DFT results

At the ωB97M-V//ωB97X-D3(BJ) level, the gas-phase ion-pair formation e⁻ + Me2CO → CH3C(O)CH2⁺ (rearranged) + H⁻ + e⁻ (parent molecule: acetone) (remark: not checked against measurements) shows a thermochemical threshold energy at 0 K of 10.05 eV.
At the r2SCAN+rVV10 level, adsorption system of WO2Cl2 on hydroxylated Al2O3(0001) (α phase), 15.3 bridging OH nm^-2 (intact molecule, surface coverage 0.73 nm^-2) (remark: a bond of the surface opens) shows a deformation energy of the surface of 1.14 eV, a deformation energy of the adsorbate of 1.29 eV, an interaction energy of the deformed adsorbate and surface of -3.65 eV, a nonlocal dispersion term of the adsorption energy of -0.39 eV, a zero-point energy change on adsorption of 0.03 eV and a highest harmonic wavenumber of the adsorbate of 992 cm-1.
According to r2SCAN+rVV10, 1-hexyne adsorbed on bare W(110) (1.13 nm² cell) has a shortest distance from the molecule's C to the surface's W of 2.14 Å, an elongation of the molecule's most stretched C-C bond on adsorption of 19 % and a net Bader charge of the adsorbed molecule of -1.31 e.
According to ωB97M-V//ωB97X-D3(BJ), the gas-phase dissociation Me2S2⁻ → SMe⁻ + SMe (parent molecule: dimethyl disulfide) (remark: not checked against measurements) has a dissociation energy at 0 K of 1.02 eV.